Calculated properties

La2ScIr4Ga3 (P-4m2, no. 115) by r2SCAN meta-GGA => mean Bader charge (La) 1.62 e, mean Bader charge (Sc) 1.53 e, mean Bader charge (Ir) -1.41 e, mean Bader charge (Ga) 0.30 e
YCuSn (Pnma, no. 62) by r2SCAN meta-GGA => electrons per atom (filled shells, Y 4d) 2.1, band centre from the Fermi level (filled shells, Y 4d) -2.43 eV, electrons per atom (filled shells, Cu 3d) 9.7, band centre from the Fermi level (filled shells, Cu 3d) -3.30 eV, electrons per atom (filled shells, Sn 5s) 1.4, band centre from the Fermi level (filled shells, Sn 5s) -8.00 eV
Sc2PtSn (P2_1/m, no. 11) by r2SCAN meta-GGA => mean Bader charge (Sc) 1.59 e, mean Bader charge (Pt) -2.16 e, mean Bader charge (Sn) -1.01 e
AcZnAsO (P4/nmm, no. 129) by r2SCAN meta-GGA => mean Bader charge (Ac) 2.15 e, mean Bader charge (Zn) 0.53 e, mean Bader charge (As) -1.24 e, mean Bader charge (O) -1.44 e
Ba2BiPdO6 (C2/m, no. 12) by r2SCAN meta-GGA => field gradient Vzz (Ba) -10.5 ×10²¹ V/m², field gradient's asymmetry (Ba) 0.98, quadrupole coupling size (Ba) 59.7 MHz, highest NQR line (Ba) 34.3 MHz, field gradient Vzz (Bi) -40.4 ×10²¹ V/m², field gradient's asymmetry (Bi) 0.01
La6As3PS2 (C2/m, no. 12) by r²SCAN+rVV10 => energy of formation -2.1 eV per atom
Ca5PbS6 (C2/m, no. 12) by HSE06 hybrid DFT => calculated band gap 3.3 eV
Sm2Co3Ge5 (Ibam, no. 72) by r2SCAN meta-GGA => net moment without 4f moments 0.92 μB per formula unit, magnetisation without 4f moments 0.065 T, spin polarisation at Fermi level percent without 4f moments -12
Sc2Nb3Ge3 (Amm2, no. 38) by r2SCAN meta-GGA => shear modulus 81.0 GPa, Young's modulus 204 GPa, Poisson ratio 0.26, density 6.77 g/cm³, hydrostatic bulk modulus 140 GPa, universal anisotropy index 0.25
Hf4C3S (R-3m, no. 166) by r2SCAN meta-GGA => reflectance (450 nm) 28 %, reflectance (550 nm) 34 %, reflectance (633 nm) 41 %, reflectance (650 nm) 42 %
PbZnInCl5 (C2/c) by r²SCAN+rVV10 => energy above hull 56 meV/atom, cohesive energy 3.03 eV/atom, density 3.90 g/cm³, formation energy with spin-orbit coupling -1.237 eV/atom
Mg3PtAl3Si2 (P-62m, no. 189) by r2SCAN meta-GGA => resistivity times mean free path along worst axis 25.9 ×10⁻¹⁶ Ω m²
Zr2SnSiTe2 (P-4m2, no. 115) by r2SCAN meta-GGA => volume 23 Å³ per atom
Rh2PdPt9 (P4/mmm, no. 123) by r2SCAN meta-GGA => site moments (Rh) 1.08 μB, site moments (Pd) 0.35 μB
Cu12GaSi3 (P4/mmm, no. 123) by r2SCAN meta-GGA => calculated band gap 0.0 eV
WPd5Cu4 (P4/mmm, no. 123) by r2SCAN meta-GGA => states at the Fermi level 0.50 per eV per atom